tetragonal BaCoPtAs$_2$ [I$\bar{4}$m2] by MACE-MPA-0 (machine-learned potential) (remark: not the ground state) => elastic constant C44 27.84 GPa
Rb6BiAs [P4/mmm] by MACE-MPA-0 (machine-learned potential) => elastic constant C44 8.81 GPa, Poisson's ratio (Hill average) 0.330, longitudinal speed of sound in a polycrystal 2.205 km/s, transverse speed of sound in a polycrystal 1.111 km/s, elastic Debye temperature 106.3 K